RPBE on rescaled r²SCAN geometries predicts that interstitial F in Ta4N3 (I4/mmm) (another low site, F takes a site of N and pushes that atom out, F next to 5 Ta and 4 N, host N displaced off the lattice sites, 0.66 Å from the nearest ideal N site) (remark: not checked against measurements) has a ΔE without ZPE vs. the lowest-energy r2SCAN site (F next to 5 Ta and 3 N) of 0.23 eV. r2SCAN meta-GGA predicts that interstitial F in TiTaN2 (I41/amd) (another low site, F next to 2 Ti and 1 Ta and 4 N, host N displaced off the lattice sites, 0.78 Å from the nearest ideal N site) (remark: not checked against measurements; the real crystal is probably full of vacancies, unlike this ideal one) has an energy relative to r2SCAN's most stable site (F next to 1 Ti, 2 Ta and 4 N, host N displaced off the lattice sites), without zero-point energy of 0.11 eV.